| Crystal | Space group | Case | Method | Lowest Γ-point phonon frequency excluding acoustic modes (imaginary reported as negative) [cm^-1] |
|---|---|---|---|---|
| tetragonal Li2InGaSe4 | I-4 | on the lattice of Li2InGaS4 | DFT (PBEsol) | 40.11 |
| SnGeSb2S5 | R3m | - | r2SCAN+rVV10 | 27.43 |